First-principles data

[PBE0-D3(BJ)//ωB97X-D3(BJ)] gas-phase dissociation Nb(NtBu)H → Nb(NtBu) + H (remark: not checked against measurements): bond dissociation energy at 0 K = 2.68 eV
[r2SCAN+rVV10] organosilicate glass (SiCOH) with two methyl groups to three Si (modelled as Si27C18O45H54), reaction Si-O + H2O → Si-OH + H-O of one molecule with one Si-O bond, at one 1.64 Å bond picked for a low product, with the attacked Si bonded to 3 O and 1 C, and the leaving O to 2 Si at an angle of 140° to the bond, in the product (remark: the glass is a bond-switching model): Si–O distance (attacked atom to leaving atom) = 3.68 angstrom, Si···O separation of the attacked centre and the guest molecule's O = 1.65 angstrom, distance between the attacking molecule's oxygen and the transferring hydrogen = 1.76 angstrom, distance between the leaving-group oxygen and the transferring hydrogen = 0.98 angstrom
[DFT (r2SCAN)] diamond-cubic Ge (Fd-3m, cubic), Bi_Ge-Va_Ge, total magnetic moment 2 μB for q = -1 and 1 μB for q = -2 (remark: the spin is unsure; depends on the cell's size; such energies were too low in their lab check): vertical emission energy for radiative electron capture at charge state -1 = 0.17 eV, vertical photoionization energy for electron emission from charge state -2 = 0.21 eV, vertical emission energy for radiative hole capture at charge state -2 = 0.23 eV, Franck-Condon photoionization energy for hole release from charge -1 = 0.28 eV
[transition-state theory on ωB97M-V//r2SCAN+rVV10] SiOCH, modeled as methylated amorphous SiO2 with 2.8 Si-CH3 and 1.4 OH per nm², reaction [C4H12NSi]* + RuCpEt(CO)2 → [C4H12NSi]Ru(C5H5)Et(CO)* + CO (RuCpEt(CO)2 = dicarbonyl(cyclopentadienyl)(ethyl)ruthenium) at a full inhibitor layer of bis(dimethylamino)dimethylsilane (bound by SiMe2(NMe2)2 + H* → SiC4H12N* + C2H7N; 0.7 per nm²), at a gas pressure of 10 Pa, in a 1.45 nm² simulation cell (remark: not checked against measurements; from a constrained structure, not a true saddle; one patch of a glass that a learned potential made; the slab may have a lower form; with estimated vibrations): common logarithm of the forward reaction rate coefficient (per second, from the adsorbed state) at 250 °C = -10.6
[DFT-PBEsol] boron-doped wurtzite Al0.67Sc0.33N (8.33% of cation sites), film orientation (0001), +1% biaxial strain, single quasi-random Al28Sc16B4N48 supercell, mono-domain (remark: not checked against measurements): elastic stiffness constant C11 = 280 GPa, elastic stiffness constant C12 = 143 GPa, elastic stiffness constant C13 = 122 GPa, elastic stiffness constant C33 = 155 GPa, elastic stiffness constant C44 = 101 GPa
[LC-ωPBE] a Si dangling bond (backed by three Si) near the interface of SiO2 on Si0.75Ge0.25(001) strained to Si, 0.8 Å into the Si0.75Ge0.25 from interface 2, total charge 0, reaction: Si• + H2O → Si-OH + H (remark: one path at one site in one model; the bonds that change differ from those named; the released atom ends up bonded, not free; not checked against measurements): TS energy referenced to the separated reactants, neutral dangling bond and gas-phase H2O = 1.27 eV, energy change from the isolated neutral dangling bond and gaseous H2O to the final state = 0.23 eV
[r2SCAN with HSE06 band edges + a polaron self-interaction correction] ordered Ga0.125Al0.875N (Cm, monoclinic), La_Ga center, alloy with an ordered atomic arrangement: ZPL position for electron capture by a center of charge +1 = 4.29 eV, dFC (electron capture, initial charge state +1) = 0.64 eV, average phonon energy ⟨ħω⟩ for electron trapping at a defect of charge +1 = 68 meV, Huang–Rhys factor S (lower bound, electron capture, q = +1) = 9.4, classical ΔEb for nonradiative electron capture at charge +1 = 5.17 eV, emission bandwidth at room temperature for electron capture by a center of charge +1 = 0.53 eV
[harmonic transition-state theory on RPBE//rev-vdW-DF2] elementary step CH2* + O* → CH* + OH* on Co(0001): log10 of the forward rate constant in site⁻¹ s⁻¹ at 200 °C and unit coverages = 2.2, log10 of the forward rate constant in site⁻¹ s⁻¹ at 300 °C and unit coverages = 4.1, log10 of the forward rate constant in site⁻¹ s⁻¹ at 400 °C and unit coverages = 5.4, log10 of the reverse rate constant in s⁻¹ at 300 °C, per site at unit coverages = 3.7